Simulation summary

With r2SCAN meta-GGA, we obtain for an O atom (bonded to 1 In and 2 Ga; 3.55 Å from the defect) at interstitial H (charge -1; as a hydroxyl; nearest metals Zn at 2.4 Å, Zn at 2.5 Å, In at 2.6 Å, Ga at 2.9 Å and Ga at 3.3 Å) in amorphous In-Ga-Zn oxide (In:Ga:Zn = 2:3:1) (remark: not checked against measurements; a learned potential made the glass; metals trap two of the electrons, and in HSE06 such forms are almost never as stable as charge +1; includes a lasting rearrangement of the glass; without the cell's charged background, about 0.2 eV higher per unit of positive charge; with the core hole its sign may differ) an initial-state O 1s binding-energy shift (relative to its element's mean in the defect-free film) of -0.19 eV and an initial-state O 1s binding-energy shift (relative to the same atom without the defect) of 0.04 eV.
With r2SCAN meta-GGA, we obtain for an O atom (of a hydroxyl; neighbours In at 2.12 Å (which has 6 O), In at 2.25 Å (5 O), In at 2.61 Å (6 O); H at 0.978 Å; 0.98 Å from the defect) at an O vacancy holding two H (charge +2; as one H on metal and a hydroxyl; the missing O was bonded to 1 In and 2 Ga; nearest metals Ga at 1.9 Å, Ga at 2.2 Å, In at 2.8 Å, In at 3.4 Å and In at 3.5 Å) in amorphous InGaZnO_x (In/Ga/Zn molar ratio 3/1/1) (remark: not checked against measurements; a learned potential made the glass; without the cell's charged background, about 0.2 eV higher per unit of positive charge; with the core hole its sign may differ) an initial-state O 1s binding-energy shift (relative to its element's mean in the defect-free film) of 0.67 eV and an initial-state O 1s binding-energy shift (relative to the same atom without the defect) of 1.59 eV.
With r2SCAN meta-GGA, we obtain for an O atom (bonded to 2 In and 1 Ga; 1.84 Å from the defect) at interstitial H (charge +1; as a hydroxyl; nearest metals Ga at 2.4 Å, In at 2.6 Å, Ga at 2.7 Å, In at 2.7 Å and Ga at 2.8 Å) in a-In-Ga-O (cation ratio In:Ga = 2:1) (remark: not checked against measurements; a learned potential made the glass; without the cell's charged background, about 0.2 eV higher per unit of positive charge; with the core hole its sign may differ) an initial-state O 1s binding-energy shift (relative to its element's mean in the defect-free film) of 0.16 eV and an initial-state O 1s binding-energy shift (relative to the same atom without the defect) of 0.30 eV.
With r2SCAN meta-GGA, we obtain for an O atom (bonded to 2 In and 1 Zn; 2.81 Å from the defect) at an O vacancy (charge 0; the missing O was bonded to 3 In and 1 Zn; nearest metals In at 1.7 Å, Zn at 1.9 Å, In at 2.5 Å, In at 2.6 Å and In at 3.2 Å) in amorphous InGaZnO_x (In/Ga/Zn molar ratio 2/1/3) (remark: not checked against measurements; a learned potential made the glass; includes a lasting rearrangement of the glass; with the core hole its sign may differ) an initial-state O 1s binding-energy shift (relative to its element's mean in the defect-free film) of 0.06 eV and an initial-state O 1s binding-energy shift (relative to the same atom without the defect) of 0.42 eV.
With r2SCAN meta-GGA, we obtain for an O atom (bonded to 1 In and 2 Ga; 3.02 Å from the defect) at interstitial H (charge -1; as H on metal; nearest metals Ga at 1.6 Å, Ga at 2.3 Å, Ga at 2.4 Å, Ga at 2.8 Å and Ga at 3.0 Å) in amorphous In-Ga oxide (In:Ga = 1:5) (remark: not checked against measurements; a learned potential made the glass; usually not the lowest form at this charge; without the cell's charged background, about 0.2 eV higher per unit of positive charge; with the core hole its sign may differ) an initial-state O 1s binding-energy shift (relative to its element's mean in the defect-free film) of -0.21 eV and an initial-state O 1s binding-energy shift (relative to the same atom without the defect) of -0.05 eV.
With r2SCAN meta-GGA, we obtain for an O atom (bonded to 1 Ga and 2 Zn; 3.68 Å from the defect) at an O vacancy with one H 3.1 Å away (charge -1; as H on metal; the missing O was bonded to 2 Ga and 1 Zn; the metals nearest to the vacant site are In at 1.8 Å, Zn at 2.1 Å, Ga at 2.7 Å, In at 3.0 Å and Ga at 3.1 Å) in amorphous InGaZnO_x (In/Ga/Zn molar ratio 1/1/2) (remark: not checked against measurements; a learned potential made the glass; it may ionize in a larger cell; metals trap two of the electrons, and in HSE06 such forms are almost never as stable as charge +1; without the cell's charged background, about 0.2 eV higher per unit of positive charge; with the core hole its sign may differ) an initial-state O 1s binding-energy shift (relative to its element's mean in the defect-free film) of -0.16 eV and an initial-state O 1s binding-energy shift (relative to the same atom without the defect) of 0.42 eV.
With r2SCAN meta-GGA, we obtain for an O atom (bonded to 2 In and 2 Zn; 3.66 Å from the defect) at interstitial H (charge +1; as a hydroxyl; nearest metals Zn at 2.3 Å, Zn at 2.4 Å, Zn at 2.8 Å, Zn at 2.8 Å and Zn at 2.8 Å) in a-In-Zn-O (cation ratio In:Zn = 1:5) (remark: not checked against measurements; a learned potential made the glass; without the cell's charged background, about 0.2 eV higher per unit of positive charge; with the core hole its sign may differ) an initial-state O 1s binding-energy shift (relative to its element's mean in the defect-free film) of -0.21 eV and an initial-state O 1s binding-energy shift (relative to the same atom without the defect) of 0.02 eV.
Calculations on an O atom (bonded to 2 Ga and 1 Zn; 2.87 Å from the defect) at interstitial H (charge -1; as H on metal; nearest metals Zn at 1.6 Å, Ga at 1.9 Å, Ga at 2.9 Å, Ga at 2.9 Å and Ga at 3.0 Å) in a-Ga-Zn-O (cation ratio Ga:Zn = 2:1) with r2SCAN meta-GGA (remark: not checked against measurements; a learned potential made the glass; usually not the lowest form at this charge; without the cell's charged background, about 0.2 eV higher per unit of positive charge; with the core hole its sign may differ) yield an initial-state O 1s binding-energy shift (relative to its element's mean in the defect-free film) of -0.45 eV and an initial-state O 1s binding-energy shift (relative to the same atom without the defect) of -0.31 eV.